Computed values

bare β-Si3N4(0001), surface Si atom (bonded to 3 N, and to N of the adsorbate; 0.2 Å below the adsorbate-free surface's top heavy atom; one of 3 alike) beside reacted Ti(NMe2)4 (split into C6H18N3Ti (on N and Si) and C2H6N (on Si)), coverage 0.67 per nm²
functional: HSE06 ΔSCF on r2SCAN+rVV10 geometries
remark: its lab check passed, but had no case like this; the surface is metastable, as it has a lower form; other products may be lower
E_B(Si 2p3/2) (adsorbate-free surface E_vac = 0, calibrated to one experimental line): 107.08 eV
Si 2p3/2 binding energy shift relative to the substrate peak: 0.27 eV

clean Si(111)(2×2), adatom–rest-atom model, surface Si atom (bonded to 3 Si, and to Al of the adsorbate; 1.1 Å below the adsorbate-free surface's top heavy atom; one of 2 alike) beside reacted AlMe2Cl (split into CH3AlCl (on Si) and CH3 (on Si)), 0.65 nm⁻² coverage
functional: r2SCAN ΔSCF on r2SCAN+rVV10 geometries
remark: its lab check passed, but had no case like this; the real surface's full reconstruction is left out; other products may be lower
E_B(Si 2p3/2) (adsorbate-free surface E_vac = 0, calibrated to one experimental line): 103.79 eV
Si 2p3/2 binding energy shift relative to the substrate peak: -0.29 eV
initial-state part of BE(Si 2p3/2) − BE(substrate Si 2p3/2): -0.30 eV
final-state term of ΔE_B(Si 2p3/2) relative to the substrate peak: 0.01 eV